First-principles data

We ran r2SCAN+rVV10 on TiTeO3F2 (No. 11) and found that its ΔH_f is -2.5 eV per atom.
We ran r2SCAN on Pd2Ag4Au3 (No. 12) and found that its free-carrier plasma energy without interband screening is 6.45 eV, its minimum principal-axis bare plasma energy ħω_p,min is 6.08 eV, its −ε′/ε″ (633 nm) is 0.68, its percentage of solar radiation absorbed by an opaque slab is 30 %, its luminous transmittance T_lum for a 10 nm thin film is 36 % and its spectral extent of optical hyperbolicity is 0.00 eV.
We ran r2SCAN+U on CaLaBiFeO6 (No. 7) and found that its magnetic moment is 0.4 μB per atom.
When YZr5 (No. 189) is calculated with r2SCAN (remark: metallic, and in good metals electrons carry most of the heat), the B/G is 1.96, the longitudinal sound velocity v_L is 4.77 km s⁻¹, the transverse wave speed c_T is 2.63 km s⁻¹, the average speed of sound is 2.93 km s⁻¹, the T_D is 299 K and the minimum phonon thermal conductivity is 0.66 W/(m·K).
We ran r2SCAN+rVV10 on Sc5Se8 (No. 12) and found that its CIE 1976 lightness is 59, its a* value is -1, its b* is -10 and its C*_ab is 10.
When Mg30MnSnO32 (No. 123) is calculated with r2SCAN+U, the magnetic moment is 0.0 μB per atom.
We ran r2SCAN on Nb3PdAg (No. 107) and found that its ε_2^inter(0.5 eV) is 70, its ε_2^inter(0.75 eV) is 57, its ε_2^inter(1 eV) is 42, its ε_2^inter(1.25 eV) is 34, its ε_2^inter(1.5 eV) is 32 and its ε_2^inter(2 eV) is 30.
We ran r2SCAN on Sc4Sn3 (No. 220) and found that its percentage of solar radiation absorbed by an opaque slab is 48 %, its luminous transmittance T_lum for a 10 nm thin film is 27 % and its mean ε2 over 800–2500 nm (interband only, no Drude term) is 33.
When Ag3Pd3Se8 (No. 166) is calculated with r2SCAN, the ΔH_f is -0.2 eV per atom.
When Ta2AuAl3 (No. 194) is calculated with r2SCAN, the wavelength of the dip in reflectivity is 670 nm and the reflectivity at the dip wavelength is 50 %.
We ran r2SCAN on Pb2RhF8 (P-1) and found that its effective mass of holes at an angle of 21° to [10−1] is 1.8 m₀, its effective mass of holes at an angle of 17° to [01−1] is 2.0 m₀ and its effective mass of holes at an angle of 6° to [111] is 4.9 m₀.
We ran r2SCAN on HfSn2 (P6222) and found that its V/N is 22 Å³ per atom.
When ZnFeSn2O6 (No. 1) is calculated with GW (G0W0 from HSE06), the calculated bandgap is 1.6 eV.
We ran r2SCAN+U on FeCr3(PO4)6 (No. 1) and found that its μ_Fe is 3.96 μ_B.
We ran r2SCAN on Al2MoO4(TeO3)2 (No. 62) and found that its average Bader charge of Al is 2.60 e, its average Bader charge of Mo is 2.79 e, its average Bader charge of Te is 2.47 e and its average Bader charge of O is -1.29 e.
When Hf5Co6Zn (No. 71) is calculated with r2SCAN, the plasma energy ħω_p is 3.16 eV, the RMS Fermi velocity is 4.30 ×10⁵ m/s, the figure of merit ρ_0λ is 22.4 ×10⁻¹⁶ Ω m², the minimum plasma frequency is 2.80 eV, the highest plasma frequency ω_p in any direction is 3.36 eV and the ρλ product along the best axis is 19.6 ×10⁻¹⁶ Ω m².
We ran r2SCAN on Mg3Ni2Cu (No. 65) and found that its Ni 3d orbital occupancy per atom is 9.1, its centre of gravity of the occupied Ni 3d states with respect to the Fermi energy is -1.57 eV, its Cu 3d orbital occupancy per atom is 9.9 and its centre of gravity of the occupied Cu 3d states with respect to the Fermi energy is -3.30 eV.
We ran r2SCAN on Y4Rh7Sb6 (Im-3m) and found that its V/N is 20 Å³ per atom.
When C16H14BrNO2S2 (No. 2) is calculated with r2SCAN + spin-orbit coupling, the spin-orbit-induced spin splitting in the valence band is 0.00 meV, the valence-band spin-splitting coefficient α is 0.00 eV Å, the conduction-band spin splitting is 0.00 meV and the conduction-band spin-splitting constant α is 0.00 eV Å.
When Mg5NiAg (P4/mmm) is calculated with r2SCAN, the Ni-3d N(E_F) per eV per Ni atom is 0.46 and the Ag-4d N(E_F) per eV per Ag atom is 0.023.
We ran r2SCAN on LaAu2GeSi (No. 107) and found that its shear modulus is 46.8 GPa, its Young's modulus of elasticity is 122 GPa, its Poisson's ratio σ is 0.31, its density ρ is 10.4 g/cm3, its bulk modulus B is 106 GPa and its A_U is 0.45.
When Hf4BSe5 (C2/m) is calculated with r2SCAN, the Hf 5d orbital occupancy per atom is 2.8, the B 2p orbital occupancy per atom is 2.8, the centre of gravity of the occupied B 2p states with respect to the Fermi energy is -2.33 eV, the Se 4p orbital occupancy per atom is 4.5 and the centre of gravity of the occupied Se 4p states with respect to the Fermi energy is -3.35 eV.
We ran r2SCAN on BaZnAsH (No. 156) and found that its ΔE(VB1–VB2) is 0.00 eV.
We ran r2SCAN+rVV10 on RbSb2S4 (No. 2) and found that its nearest-neighbour spacing d(S–S) is 2.09 Å, its minimum Sb–S interatomic distance is 2.42 Å and its minimum Rb–S interatomic distance is 3.36 Å.